Calculated properties

A15 V3Pd was studied in r²SCAN, where its heat of formation equals -0.16 eV atom⁻¹. Within r²SCAN, Pd4SiAs (Pnma) is found to have a heat of formation of -0.56 eV atom⁻¹. Within r²SCAN, CaTi4Rh5 (P4/mmm) is found to have a heat of formation of -0.76 eV atom⁻¹. orthorhombic TlCuHfS3 (Cmcm, no. 63) was studied in r²SCAN+rVV10, where its heat of formation equals -1.18 eV atom⁻¹. triclinic Ag16Zn8MoSi7O32 (P1, no. 1) was studied in r²SCANh, where its heat of formation equals -1.56 eV atom⁻¹. tetragonal AlAsO4 (I-4, no. 82) was studied in r²SCAN+rVV10, where its heat of formation equals -2.18 eV atom⁻¹. In experiments on AlAsO4 (P3121), the formation enthalpy is -1431.1 kJ/mol (298.15 K). orthorhombic CoNi2 (Immm, no. 71) was studied in r²SCAN, where its heat of formation equals -0.01 eV atom⁻¹. Within r²SCAN, hexagonal Ti2Mn3Ge (P6_3/mmc, no. 194) is found to have a heat of formation of -0.29 eV atom⁻¹.